Calculated properties

Formula; System; Method; Remark; Result
amorphous SiO2 with 4.1 OH per nm²; "surface O atom (bonded to Si, and to Ge of the adsorbate; 0.7 Å below the adsorbate-free surface's top heavy atom; one of 2 alike) beside the adsorbed product of the step O-H* + O-GeF3* → (O)2GeF2* + HF (earlier: GeF4 binds at O-H and loses F as HF), coverage 0.69 per nm²"; r2SCAN ΔSCF on r2SCAN+rVV10 geometries; "its lab check passed, but had no case like this; one small patch, and a learned potential made the glass; the surface is metastable, as it has a lower form; the product may have lower forms"; "core-level O 1s binding energy (from the vacuum level of the adsorbate-free surface, calibrated to one measured line) 538.57 eV; core-level O 1s binding-energy shift (relative to the substrate's own line) 0.37 eV; initial-state part of the O 1s shift (relative to the substrate's own line) 0.37 eV; final-state (screening) part of the O 1s shift (relative to the substrate's own line) 0.00 eV"
unfunctionalized (0001) face of hexagonal La2O3; "surface O atom (bonded to O and 3 La; 1.5 Å below the adsorbate-free surface's top heavy atom) beside reacted XeF2 (split into Xe (on La) and 2 × F (on La)), surface concentration Γ = 0.83 nm⁻²"; r2SCAN ΔSCF on r2SCAN+rVV10 geometries; "its lab check passed, but had no case like this; other products may be lower; a little less sure, as it converged slowly"; core-level O 1s binding energy (from the vacuum level of the adsorbate-free surface, calibrated to one measured line) 536.11 eV
fluorinated monoclinic HfO2(001) with 7.6 × 10¹⁴ bridging F atoms/cm²; "O atom (bonded to C, and to Hf of the surface; accepting an H bond from O) of intact adsorbed acetylacetone (enol), surface concentration Γ = 0.95 nm⁻²"; HSE06 ΔSCF on r2SCAN+rVV10 geometries; "its lab check passed, but had no case like this; one of several forms of this termination; the surface is metastable, as it has a lower form"; "core-level O 1s binding energy (from the vacuum level of the adsorbate-free surface, calibrated to one measured line) 538.30 eV; core-level O 1s binding-energy shift (relative to the substrate's own line) 1.82 eV"
OH-terminated m-ZrO2(-111) (4.5 bridging OH nm⁻²); "surface O atom (bonded to H and Zr, and to Hf of the adsorbate; donating an H bond to O; 0.9 Å above the adsorbate-free surface's top heavy atom) beside reacted Hf(NEt2)4 (turned into C16H41HfN4 (with H from the slab, on O)), surface concentration Γ = 0.56 nm⁻²"; PBEsol ΔSCF on r2SCAN+rVV10 geometries; "its lab check passed, but had no case like this; other products may be lower"; "core-level O 1s binding energy (from the vacuum level of the adsorbate-free surface, calibrated to one measured line) 535.61 eV; core-level O 1s binding-energy shift (relative to the substrate's own line) 0.79 eV"